{"formula": "HfTiGe2", "sg": "#65", "xc": "LDA (VWN)", "density of electronic states g(E) within roughly 0.2 eV on either side of the Fermi level [states/eV per atom]": 0.483, "average band velocity magnitude at EF [10⁵ m/s]": 3.768}
{"formula": "NaGe5", "sg": "#113", "case": "+2% strain applied along the [110] axis", "xc": "DFT (r2SCAN)", "average lateral strain [%]": -0.246}